DFT results

r²SCAN predicts that Sr3OsN3 (space group P63/m) has a minimum osmium–nitrogen bond distance d_min of 1.85 Å and a minimum strontium–nitrogen bond distance d_min of 2.69 Å.

r²SCAN gives Cu6InGe (space group Pmm2) a dip position in the reflection spectrum of 580 nm and a reflectance at the dip of 45 %.